Formula & System & Theory & Remark & Bader atomic charge Q of the attacked boron centre [e] & Bader effective charge of the departing C atom [e] & Bader charge q of the O from the incoming molecule [e] & Bader charge of the transferred hydrogen [e] \\
\hline
Si28B24N54C8H10 model of amorphous SiBCN with 8 at.% hydrogen & reaction B-C + CH3OH → B-OCH3 + H-C of one molecule with one B-C bond, reacted structure, one 1.6 Å bond chosen as representative, attacked B (2 N, 1 C), leaving C (4 B, at 108°, 118° and 119° to the bond) & r2SCAN+rVV10 & the glass is a bond-switching model & 2.31 & -1.90 & -1.36 & -0.07 \\